gas-phase dissociative ionization e⁻ + GeH2(NMe3) → GeH2⁺ (as loosely held pieces) + NMe3 + 2 e⁻ | PBE0-D3(BJ)//ωB97X-D3(BJ) (remark: not checked against measurements) | thermochemical reaction threshold ΔE(0 K) 10.01 eV
additional potassium atom in the amorphous Si4O5N2 matrix, +1 charge state, Fermi level at the middle of the gap, averaged over supercells using the most stable site in each | HSE06 on r²SCAN geometries (remark: not checked against measurements; a learned potential made the glass) | solution energy relative to a free potassium atom -2.87 eV
clean (110) facet of Mo, reaction MoCl5 → MoCl4* + Cl* at a full inhibitor layer of benzaldehyde (bound by benzaldehyde → C7H5O* + ½ H2; 2.0 per nm²), less one molecule per cell,, surface cell area 1.54 nm² | optB88-vdW//r²SCAN+rVV10 (remark: not checked against measurements; other bonds change too) | reaction energy from the separated reactants to the adsorbed products -6.65 eV
an isolated pair of neutral Mg and K atoms, lowest electronic state found | scalar-relativistic r²SCAN | HOMO energy at 0.9 Å -2.70 eV | HOMO energy at 1 Å -2.02 eV | HOMO energy at 1.1 Å -2.54 eV | HOMO energy at 1.2 Å -2.43 eV | HOMO energy at 1.3 Å -2.41 eV | HOMO energy at 1.4 Å -2.43 eV
hydroxylated monoclinic ZrO2 (-111) surface with a bridging OH density of 4.5 nm⁻², H2O adsorbed on a full inhibitor layer of 3-hexyne (bound by hexyne + H* → C6H11*; 3.0 per nm²), in-plane cell area 1.33 nm², pressure of the gas 10 Pa | transition-state theory on ωB97M-V//r²SCAN+rVV10 (remark: r2SCAN+rVV10 missed its lab check on layers' densities and losses) | log10 of the fractional coverage of physisorbed or chemisorbed intact molecules in equilibrium with the gas at 250 °C, not counting reactions -1.3
α-cristobalite SiO2(101) with 4.9 single silanols per nm², O atom (in a molecule with no bond to the surface; bonded to H and C; accepting 2 H bonds from O, donating an H bond to O) of intact adsorbed MeOH, coverage 0.61 per nm² | PBEsol ΔSCF on r²SCAN+rVV10 geometries (remark: its lab check passed, but had no case like this) | O 1s core-level binding energy (CLBE, from the surface's pre-adsorption vacuum level, aligned to one measured peak) 539.18 eV | ΔBE(O 1s) vs. the substrate peak 1.24 eV
aqueous cleavage of the Si-N bond of Si(NHSiH3)3-NH2 (a cluster model of silicon nitride) by HO2⁻ (keeping its O-O bond), associative attack at 1 molar etchant, with 3 more water molecules included explicitly | ωB97M-V/SMD//B3LYP-D4 (remark: this method missed its lab check) | electronic energy ΔE of the third reaction intermediate (adduct) measured from the separated reactants -58.4 kJ mol⁻¹ | electronic energy change from the isolated reactants to the fourth TS (cleavage of the silicon–nitrogen bond) -42.1 kJ mol⁻¹ | electronic energy change from the isolated reactants to the product complex -80.3 kJ mol⁻¹
Me-amd overlayer on the mixed Al/Co-terminated (110) face of CoAl, 0.91 nm² cell, Me-amd: N,N'-dimethylacetamidinate | RPBE//rev-vdW-DF2 (remark: not checked against measurements) | mean energy of formation per adspecies at a surface density of 1.1 nm⁻², relative to CH4(g), NH3(g) and H2(g) 4.90 eV | mean energy of formation per adspecies at a surface density of 2.2 nm⁻², relative to CH4(g), NH3(g) and H2(g) 5.03 eV | mean energy of formation per adspecies at a surface density of 3.3 nm⁻², relative to CH4(g), NH3(g) and H2(g) 5.56 eV | mean energy of formation per adspecies at a surface density of 4.4 nm⁻², relative to CH4(g), NH3(g) and H2(g) 6.61 eV
low-density non-crystalline InGaZnO4 (mass density 5.53 g/cm³), Zn atom (bonded to 4 O; 3.86 Å from the defect) at an O vacancy holding two H (charge +2; as one H on metal and a hydroxyl; the missing O was bonded to 4 In; nearest metals In at 2.3 Å, In at 2.3 Å, In at 2.3 Å, In at 2.6 Å and Ga at 3.6 Å) | HSE06 on r²SCAN geometries (remark: such values missed their lab check; a learned potential made the glass; the sign means little, as η is near 1) | C_Q(⁶⁷Zn) -22.0 MHz
non-crystalline In2O3, O atom (bonded to 4 In; 2.61 Å from the defect) at an O vacancy holding two H (charge 0; as two H on metals; the missing O was bonded to 4 In; nearest metals In at 2.0 Å, In at 2.2 Å, In at 2.3 Å, In at 2.6 Å and In at 3.7 Å) | HSE06 on r²SCAN geometries (remark: such values missed their lab check; a learned potential made the glass) | ¹⁷O C_Q 2.26 MHz
CsCl-structured NiAl(110) dosed with 7.5 F atoms per nm² at random positions and annealed, averaged over 2 configurations, surface cell area 93 Å² | r²SCAN (remark: not checked against measurements) | fraction of reflected electrons with conserved in-plane wavevector 0.38 | R_inter (fraction of electrons reflected into another band) 0.11
fluorinated α-Al2O3(1-102), with 8.2 terminal F and 8.2 bridging F per nm², etch step *AlF3 + HCl(g) → *AlF3-Cl + H (on 1 O) (HCl splitting its H-Cl bond), cell area 1.22 nm² | RPBE//r²SCAN+rVV10 (remark: not checked against measurements; the surface is metastable, as it has a lower form) | adsorption energy E_ads before reaction (negative = exothermic) 0.19 eV
rhodium silicide (No. 62), (010)-oriented surface, axes: 5.6 × 3.1 × 6.4 Å | r²SCAN+rVV10//rev-vdW-DF2 (remark: not checked against measurements) | workfunction 4.90 eV
calcium fluoride (No. 225), CaF2-type, under pure shear stress on (001) along [110] | HSE06 on r²SCAN geometries (remark: the same calculation in r2SCAN missed its lab check; in r2SCAN an instability sets in before the peak) | theoretical shear strength estimated at the r2SCAN peak-stress strain 5.50 GPa
isolated neutral C–K atom pair, lowest electronic state found, relative to the separated-atom limit | scalar-relativistic r²SCAN (remark: not checked against measurements) | interatomic potential energy U(r) at r = 0.8 Å 72.80 eV | interatomic potential energy U(r) at r = 0.9 Å 43.26 eV | interatomic potential energy U(r) at r = 1 Å 26.15 eV | interatomic potential energy U(r) at r = 1.1 Å 16.24 eV | interatomic potential energy U(r) at r = 1.2 Å 10.41 eV | interatomic potential energy U(r) at r = 1.3 Å 6.883 eV
HCl adsorbed on Si(100)-(2×1), with one Cl on each dimer atom, coverage 0.85 per nm², intact | ωB97M-V//r²SCAN+rVV10 (remark: not checked against measurements) | energy of adsorption, negative when adsorption is favorable -0.16 eV
cation-deficient rocksalt GaN with 18.8% Ge and 6.25% compensating vacancies on the cation sublattice, σ = 0, single SQS configuration, Ga36Ge9N48 | LDA (remark: the same calculation in r2SCAN+rVV10 missed its lab check) | ΔE vs. wurtzite (B4) 645.4 meV per formula unit
5-atom gold nucleus on the clean TiC(100) surface, minimum-energy piled-up or vertical arrangement | r²SCAN+rVV10 | minimum Au–Au distance within the cluster 2.62 Å | shortest distance to a surface C atom 2.07 Å | net atomic charge summed over the cluster, Bader method -0.56 e | μ_spin(cluster), Hirshfeld 0.0 μB | energy to detach the cluster from the support with its shape held frozen (positive if bound) 6.77 eV
AlH* dissociation to Al* and H* on the W(110) surface | r²SCAN+rVV10//rev-vdW-DF2 (remark: the same calculation in rev-vdW-DF2 missed its lab check) | barrier height from the adsorbed reactant to the transition state 0.02 eV
amorphous Si36N22C28H54 (SiCN:H, [H] = 39 at.%), reaction Si-H + H2S → Si-SH + H2 of one molecule with one Si-H bond, at one 1.5 Å bond picked for a low transition state, with the attacked Si bonded to 2 H, 1 N and 1 C, and the leaving H to 1 Si, at the transition state | r²SCAN+rVV10 (remark: the glass is a bond-switching model) | Bader charge on Si at the site of attack 2.76 e | leaving H Bader charge -0.38 e | atoms-in-molecules (AIM) net charge of the molecule's sulfur -0.44 e | Bader charge of the transferred hydrogen 0.16 e
wurtzite zinc oxide, H_i–Na_Zn, q = 0, point group Cs | r²SCAN | hydrogen–oxygen bond distance in the defect center 0.974 Å | H...O separation between the hydrogen of the defect and the closest acceptor it points towards 2.169 Å | total spin magnetic moment 0 μB
gas-phase reaction P(CF3)3 → P(CF3)2 + CF3 | CCSD(T)//PBE0-D3(BJ) | bond dissociation enthalpy, ΔH_298 286.7 kJ mol⁻¹
a-HfO2 on a-InGaZnO4, O atom (bonded to 1 Ga at 1.86 Å and 2 Zn at 1.87 to 1.90 Å; 1.2 Å into the amorphous InGaZnO4 from the interface) in a stack | HSE06 ΔSCF (remark: atoms' shifts narrowly missed their lab check; one small model of the interface) | O 1s XPS peak shift towards higher binding energy from the average position inside the amorphous InGaZnO4 -0.73 eV
gaseous InHF2, name: difluorohydridoindium | binary-encounter-Bethe (BEB) theory on Hartree-Fock orbitals with an ωB97M-V threshold (remark: not checked against measurements) | rate coefficient for ionization by electron impact (Maxwell–Boltzmann distribution, k_BT_e = 2 eV) 2.7e-17 m³/s | rate coefficient for ionization by electron impact (Maxwell–Boltzmann distribution, k_BT_e = 3 eV) 3.7e-16 m³/s | rate coefficient for ionization by electron impact (Maxwell–Boltzmann distribution, k_BT_e = 5 eV) 3.6e-15 m³/s | rate coefficient for ionization by electron impact (Maxwell–Boltzmann distribution, k_BT_e = 10 eV) 2.6e-14 m³/s